- SnPt₃S₂Se₆, V(Se)[0] (site 2 of 6) in a sheet, relative to the pure elements, supercell of 36 atoms: r2SCAN defect formation enthalpy ΔHf 2.12 eV